Calculated properties

SnSiC2 in R3m, No. 160, lead at the silicon position (Pb_Si), 1 in every 7 substituted by r2SCAN (remark: doubtful: it includes the strain energy of another functional's geometry) => substitution energy E_sub 2.67 eV
Ga8Se7S in P3m1, neutral Se interstitial, 48-atom cell by PBE+D3(BJ) => maximum change in position of a host atom 1.834 angstrom
Rh2YGe2 (100) in I4/mmm, No. 139, 4.1 Å thick by r2SCAN+rVV10 => density of states N(E) averaged over approximately E_F ± 0.2 eV 0.739 states/eV per atom
ZrHfCN in R3m, No. 160 by PBEsol => density of states N(E) averaged over approximately E_F ± 0.2 eV 0.241 states/eV per atom, Fermi-surface average of v_F 8.544 10⁵ m/s
Pb, slab cut parallel to the (0001) plane, thickness of about 15 Å, with substitution of the outermost Pb by Sn by LDA => density of states N(E) averaged over approximately E_F ± 0.2 eV 0.649 states/eV per atom
Ni6ScC2TeS in Pm, No. 6 by PBEsol => average distance from Te to its 4 nearest neighbors 2.600 angstrom, average distance from S to its 4 nearest neighbors 2.233 angstrom
Cs2CdF4 in I4/mmm, (001) surface, 7.4 Å film by vdW-DF-cx => E_vac − E_VBM 5.49 eV
Sc2InAl2N5 in C2/m, (100) surface, 13.2 Å film by PBEsol => E_surf 2.88 J/m2
ZrCuSiAs in P4/nmm, neutral Cu vacancy, 32-atom cell, from the pure elements by PBE (remark: doubtful: it includes the strain energy of another functional's geometry) => formation enthalpy -0.11 eV
half-Heusler ZnNiSb, gold at the nickel position (Au_Ni), 1 in every 8 substituted by PBE => density of states N(E) averaged over approximately E_F ± 0.4 eV 0.340 states/eV per atom
AlScGa4In2O12 in P1, No. 1 by PBE => electron effective mass 0.25 m₀
NbW in Cmmm, (010) surface, 20.5 Å film by PBEsol => density of states N(E) averaged over approximately E_F ± 0.2 eV 0.761 states/eV per atom
SnGe3Te4 (010) in Cm, No. 8, 8.4 Å thick by PBEsol => electron affinity 4.09 eV
2H-LiNbS2 in P63/mmc, (11-20) surface, 6.7 Å film by PBEsol => E_surf 1.68 J/m2
InMn2LiTe4 in I-42m, No. 121, neutral missing manganese atom (v_Mn), supercell of 32 atoms by BLYP => net μ_spin per cell 2.998 μ_B, max. atomic spin moment m_s 4.093 μ_B
VS2, sheet by r2SCAN (remark: doubtful) => work function Φ 5.52 eV